DFT results

| compound | symmetry | method | atomic volume [A^3/atom] |
|---|---|---|---|
| YMnRuO6 | P-31c | r2SCAN meta-GGA | 12 |